First-principles data

compound & case & theory & remark & result \\
\hline
MoO₂Cl₂ on Mo(321) with 16.2 preadsorbed B atoms per nm² & slab cell with a surface area of 1.11 nm² & rev-vdW-DF2 & it may split as it lands; the search may have missed a lower arrangement of the layer & Bader net charge Q_ads -1.30 e; adsorption-induced work function change 0.76 eV; largest harmonic frequency of the adsorbed species 786 cm-1 \\
Rh(acac)3 adsorbed on Zn-precovered Rh(111) (15.9 Zn/nm²) & 1.57 nm² cell, acac: acetylacetonate & rev-vdW-DF2 & - & Bader net charge Q_ads -0.08 e; adsorption-induced work function change -0.30 eV; largest harmonic frequency of the adsorbed species 3111 cm-1 \\
Ir(100) with adsorbed CHCCCHC & - & rev-vdW-DF2 & - & Bader net charge Q_ads -0.68 e; ΔΦ (after minus before adsorption) at one adsorbate per 1.19 nm² -0.67 eV; largest harmonic frequency of the adsorbed species 3134 cm-1 \\